First-principles data

DFT (r2SCAN) gives TiCu₂Al (P4/mmm, no. 123) a magnetic moment of 0.24 μB/atom.
DFT (PBEsol) predicts that PdFe₂CoNi (P4mm, no. 99) has a mean atomic volume of 11.7 Å3/atom.
DFT-LDA predicts that AlB5N4P2 (P-6m2) has a theoretical band gap of 0.87 eV.
DFT (PBEsol) predicts that FeRh₃Al₂ (P4/mmm, no. 123) (-1.6% biaxial strain parallel to (001)) has an E_strained − E_unstrained of 6.230 meV atom⁻¹ and a direction-averaged in-plane stress σ_ip (positive for tension) of -4.672 GPa.
r2SCAN+D3(BJ) gives C₄H₄Cl₂HgN₂O (P2₁/c, no. 14) (under an applied pressure of 6 GPa) (remark: doubtful: two programs disagree under rVV10) an electron band mass of 1.44 m_0.
PET-MAD-S 1.6 (machine-learned potential) gives Li₂CdSiTe₄ (I4̄2m, no. 121) a mean atomic volume of 30.4 Å3/atom.
DFT (r2SCAN) gives LaCr4Se8 (R-3m) (spins alternating (10-10) planes) a mean atomic volume of 24.3 Å3/atom.
GW (G0W0@r2SCAN) gives Cd₂Zn₃Se₃Te₂ (R3m, no. 160) (under an applied pressure of 1 GPa) a theoretical minimum direct band gap of 1.025 eV.
HSE06+D3(BJ) gives HfSnS₄ (C2/m, no. 12) a theoretical band gap of 0.91 eV.
rev-vdW-DF2 gives NiGeS3 (P-31m) a magnetic moment of 0.09 μB/atom.
mBEEF predicts that CrAl (Fd-3m) has a ΔH_f of -0.15 eV per atom.
AM05 predicts that Ta₂FeIr₃ (Cmmm, no. 65) (remark: doubtful: it includes the strain energy of another functional's geometry) has a ΔH_f of -0.56 eV per atom.
DFT (PBEsol) predicts that SrFe₂Se₆ (P3̄1m, no. 162) has a mass density of 5.517 g/cm3, an avg. NN distance r_NN of 2.437 Å, a unit cell dimension a of 6.497 Å and an avg. NN distance at the Se site (2 neighbors) of 2.349 Å.
rVV10 gives TiVS₂Se₂ (P3̄m1, no. 164) (using the HfVS₂Se₂ cell parameters) a theoretical band gap of 0.00 eV.
SevenNet-0 (machine-learned potential) gives Ge₄STe₃ (R3m, no. 160) a ΔH_f of -0.14 eV per atom.
HISS gives CaMg₃La₂Ni₄ (C222, no. 21) a theoretical band gap of 0.00 eV.
PBEsol+D3 predicts that LaZnGa₂Al₄ (P4/mmm, no. 123) has a mean atomic volume of 18.7 Å3/atom.
GLLB-SC predicts that C₄H₈N₂O₄ (C2/m, no. 12) (shear strain of +1.2% between the [100] and [010] directions) has a theoretical minimum direct band gap of 5.271 eV.
DFT (PBEsol) gives Mn₃PO₇ (R3m, no. 160) a mean atomic volume of 11.5 Å3/atom.
SOGGA gives a free-standing 2D crystal of NpSeO₅ a ΔH_f of -1.84 eV per atom.
GLLB-SC predicts that HfS₃ (P2₁/m, no. 11) (-1.5% uniaxial strain parallel to [100]) has an electron band mass of 0.63 m_0.
WC predicts that Ta₂TiMo₅ (I4/mmm, no. 139) has an electronic DOS in a window of about ±0.2 eV centered on the Fermi energy of 0.690 states/eV per atom.
DFT (r2SCAN) predicts that ReNiSn (F-43m) has a K_0 of 162 GPa.
AM05 predicts that CaHfPb₂O₆ (P4mm, no. 99) has a theoretical band gap of 0.87 eV.